{"compound": "δ-MoN", "space_group": "#186", "method": "PBE0", "spin moment of Mo [μB]": 0.00}
{"compound": "Mo₂S₃", "space_group": "#11", "method": "rev-vdW-DF2", "spin moment of Mo [μB]": 0.00}